HfSiO4 (I41/amd), Nd on Hf's site, in the growth that favours it most / r²SCAN with HSE06 band edges (remark: further charges may be stable) / formation energy ΔEf with the Fermi level at the center of the bandgap: 0.22 eV
ordered Ga0.2Al0.8P (Imm2), Al_Ga center, under the most favorable growth conditions for the defect / r²SCAN with HSE06 band edges / formation energy ΔEf with the Fermi level at the center of the bandgap: -0.03 eV
pyrochlore Pt2Nd2O7, (331) face, outermost layer 2 O, subsurface O, from the bulk band edges / DFT-r2SCAN (remark: 4f levels left out) / EA: 4.07 eV
chalcopyrite-type ZnGeP2, P_i center, under the most favorable growth conditions for the defect / r²SCAN with HSE06 band edges / formation energy ΔEf with the Fermi level at the center of the bandgap: 3.40 eV
Zn2HgSe3 (Cc), neutral V_Se center, 4a site (0.14, 0.09, 0.4), Se-rich conditions / r²SCAN+rVV10 / energy of formation: 2.04 eV
BiSiTe3 (P-31m), (11-26) face, outermost layer 1.5 Te (out of BiSiTe3), subsurface Si0.5Te1.5 (out of BiSiTe3), BiSi0.5Te1.5 (out of BiSiTe3), BiSiTe1.5 (out of BiSiTe3) and BiSiTe3 / r²SCAN+rVV10 / surface energy γ: 0.30 J/m^2
Sr2B5O9(OH)·H2O (P1), Be on B's site, site 1a at 0.35 0.16 0.42 / r²SCAN with HSE06 band edges (remark: further charges may be stable) / unpaired-electron count n_unp at a net charge of 0: 1 / unpaired-electron count n_unp at a net charge of -1: 0.00
O1-NiO2, C_O center / r²SCAN+rVV10 with HSE06 band edges (remark: further charges may be stable) / emission FWHM at room temperature for hole capture in charge state -1: 0.29 eV
YCo0.5V0.5O3 (Pnma), random solid solution / r²SCAN+U / ΔEf: -2.98 eV atom⁻¹
CsTaP2O8 (C2/m), (001) face, outermost layer a half-occupied layer of Cs, subsurface O, from the bulk band edges / DFT-HSE06 / EA: 1.56 eV
In2Mg2Se5 (P-3m1), Mg_In center, under the most favorable growth conditions for the defect / r²SCAN+rVV10 with HSE06 band edges / E_form at the VBM (q = +1): 0.57 eV / E_form at the VBM (q = 0): 0.60 eV / E_form at the VBM (q = -1): 1.06 eV
K2Mg2Si2O7 (P-31m), (10-10) surface, ending in KMg over 2 O, from the bulk band edges / DFT-r2SCAN / ionization potential (IP): 4.51 eV
ordered Sr1.5Ca0.5MnO4 (P4mm), (001) face, outermost layer O, subsurface Sr, MnO2 and Ca, from the bulk band edges / r²SCAN+U / ionization potential (IP): 3.89 eV
Na2LuMoO4(PO4) (Ibca), N on O's site, site 16f at 0.04 0.13 0.77 / DD-RSH-CAM (remark: further charges may be stable) / triple donor level (+3/+2) above Ev: 3.19 eV / triple donor level (+3/+2) below Ec: 5.00 eV / double donor level (+2/+1) above Ev: 3.40 eV / double donor level (+2/+1) below Ec: 4.79 eV / donor level (+1/0) above Ev: 3.80 eV / donor level (+1/0) below Ec: 4.39 eV
AgBaAs (P6_3/mmc), Ag_Ba center / r²SCAN+rVV10 with HSE06 band edges / acceptor level (0/−1) above Ev: 0.01 eV / acceptor level (0/−1) below Ec: 0.68 eV
Ge2S3 (Pnma), N_S center, multiplicity 4, Wyckoff letter c, fractional position 0.27, 0.25, 0.71 / DFT-HSE06 / transition level (+1/−1) above Ev: 0.26 eV / transition level (+1/−1) below Ec: 0.73 eV